ordered Hf0.5Ti1.5CN (R-3m), neutral point defect Hf_{Ti} (next to 3 C and 3 N), 32-atom supercell, referenced to the pure elements / DFT (r2SCAN) / formation enthalpy 0.1 eV
Hf2Mo3Si (P63/mmc), neutral point defect Si_{Hf}, 36-atom supercell, referenced to the pure elements / hybrid DFT (HSE06) (remark: doubtful: it includes the strain energy of another functional's geometry) / formation enthalpy 1.5 eV
YAlGe (I4/mmm), neutral Y vacancy, 30-atom cell, from the pure elements / optB88-vdW (remark: doubtful: it includes the strain energy of another functional's geometry) / formation enthalpy 2.6 eV
Y2VIr3 (R-3m), neutral point defect Y_{V}, 24-atom supercell, referenced to the pure elements / hybrid DFT (HSE06) (remark: doubtful: it includes the strain energy of another functional's geometry) / formation enthalpy 1.1 eV
BaAgSn (P4/nmm), neutral point defect Ag_{Sn}, 24-atom supercell, referenced to the pure elements / PET-MAD-S 1.6 (machine-learned potential) / formation enthalpy 0.8 eV
HfTaFe4 (P-3m1), neutral point defect V_{Fe} (site 3 of 3), 36-atom supercell, referenced to the pure elements / DFT (r2SCAN) / formation enthalpy 2.8 eV
La2Rh4AuAs3 (P-4m2), neutral point defect V_{Rh} (site 3 of 3), 30-atom supercell, referenced to the pure elements / hybrid DFT (HSE06) (remark: doubtful: it includes the strain energy of another functional's geometry) / formation enthalpy -0.2 eV
Ti2PdSi2 (P4/mbm), neutral point defect Si_{Pd}, 30-atom supercell, referenced to the pure elements / MS-B86bl (remark: doubtful: it includes the strain energy of another functional's geometry) / formation enthalpy 2.0 eV
BaVSnF6 (P1), neutral point defect Sn_{i}, 27-atom supercell, referenced to the pure elements / vdW-DF2 (remark: doubtful: it includes the strain energy of another functional's geometry) / formation enthalpy 4.2 eV
ordered Cd0.875Hg0.125S0.5Se0.5 (P1), neutral point defect V_{Se} (site 2 of 4), 32-atom supercell, referenced to the pure elements / hybrid DFT (HSE06) (remark: doubtful: it includes the strain energy of another functional's geometry) / formation enthalpy 3.1 eV
SrIrZnGa (R3m), neutral point defect V_{Ir}, 32-atom supercell, referenced to the pure elements / hybrid DFT (HSE06) (remark: doubtful: it includes the strain energy of another functional's geometry) / formation enthalpy 1.4 eV
Ti4AuAg (P4/mmm), neutral point defect V_{Au}, 24-atom supercell, referenced to the pure elements / DFT (r2SCAN) / formation enthalpy 2.2 eV
K2Hg2SO3Cl4 (P21/m), neutral S-on-Hg antisite (next to 2 Cl), 24-atom cell, from the pure elements / hybrid DFT (HSE06) / formation enthalpy 3.4 eV
Sc5GaN6 (C2/m), neutral point defect V_{Sc} (site 3 of 3), 36-atom supercell, referenced to the pure elements / DFT-PBEsol / formation enthalpy 9.2 eV
ordered Sn0.4375Ge0.3125Si0.25 (P1), neutral point defect Sn_{Ge} (next to 1 Ge and 3 Sn), 32-atom supercell, referenced to the pure elements / DFT (LDA) (remark: doubtful: it includes the strain energy of another functional's geometry) / formation enthalpy 0.1 eV
InGa2P3 (C2), neutral point defect In_{i}, 36-atom supercell, referenced to the pure elements / hybrid DFT (HSE06) (remark: doubtful: it includes the strain energy of another functional's geometry) / formation enthalpy 4.6 eV
MgBi2Te4 (R-3m), neutral Te-on-Bi antisite, 28-atom cell, from the pure elements / r2SCAN+D3(BJ) / formation enthalpy 1.6 eV
Zr6MnSn2 (P-62m), neutral point defect V_{Zr} (13-fold site), 27-atom supercell, referenced to the pure elements / MACE-MPA-0 (machine-learned potential) (remark: doubtful: it relaxed to a cell whose proportions differ from the given one's by over 8%) / formation enthalpy 2.3 eV
Hf6CuZn5 (C2/m), neutral point defect Hf_{Zn} (site 3 of 3), 24-atom supercell, referenced to the pure elements / SevenNet-0 (machine-learned potential) / formation enthalpy 0.6 eV
Hf2PdNi3Al2 (P-4m2), neutral Ni-on-Hf antisite, 32-atom cell, from the pure elements / DFT (LDA) (remark: doubtful: it includes the strain energy of another functional's geometry) / formation enthalpy 2.1 eV
ordered Sn0.75Ge0.25O2 (C222), neutral point defect V_{Sn} (site 1 of 2), 36-atom supercell, referenced to the pure elements / DFT (LDA) (remark: doubtful: it includes the strain energy of another functional's geometry) / formation enthalpy 12.7 eV
RbCrCl3 (C2/c), neutral point defect H_{i}, 40-atom supercell, referenced to the pure elements / MACE-MPA-0 (machine-learned potential) (remark: not the ground state) / formation enthalpy 0.6 eV
ordered BeCl1.5I0.5 (Cm), neutral point defect V_{Cl} (site 1 of 3), 36-atom supercell, referenced to the pure elements / PET-OMat-S+D3(BJ) (machine-learned potential) / formation enthalpy 4.5 eV
ordered PtSSe0.5Te0.5 (P2/m), neutral point defect S_{Te}, 24-atom supercell, referenced to the pure elements / DFT (LDA) (remark: doubtful: it includes the strain energy of another functional's geometry) / formation enthalpy -0.3 eV